- amorphous InGaZnO4, In atom (with a share of the trapped electrons; neighbours O at 2.10, 2.13 and 2.14 Å; nearest metal In at 2.79 Å; 2.74 Å from the defect) at interstitial H (charge -1; as a hydroxyl; nearest metals Zn at 2.4 Å, Ga at 2.5 Å, Ga at 2.5 Å, In at 2.7 Å and Zn at 3.2 Å): DFT-r2SCAN (remark: such values missed their lab check, which had only other elements; a learned potential made the glass; metals trap two of the electrons, and in HSE06 such forms are almost never as stable as charge +1; includes a lasting rearrangement of the glass; the sign means little, as η is near 1) ¹¹⁵In NMR quadrupolar coupling parameter C_Q -215 MHz, electric field gradient asymmetry parameter 0.90